Computed values

We ran DFT (r2SCAN) on a Zn atom (bonded to 4 O; 3.20 Å from the defect) at interstitial H (charge +1; as a hydroxyl; nearest metals Zn at 2.5 Å, In at 2.6 Å, Zn at 2.6 Å, Zn at 2.6 Å and Zn at 2.6 Å) in amorphous In-Zn oxide (In:Zn = 1:3) (remark: such values missed their lab check; a learned potential made the glass; the sign means little, as η is near 1) and found that its QCC C_Q for Zn-67 is 16.8 MHz and its electric field gradient asymmetry parameter is 0.97. We ran ωB97M-V//PBE0-D3(BJ) on the gas-phase reaction AlH2(iPr-amd) → AlH2(CH3) + CH3CH(CH3)NC(CH3)NCHCH3 (iPr-amd: N,N'-diisopropylacetamidinate) (remark: this method missed its lab check on main-group barriers; the saddle lies below the separated products; a bond opens before this saddle, over an unknown barrier) and found that its activation enthalpy of an individual reaction step at 298 K is 223.1 kJ/mol.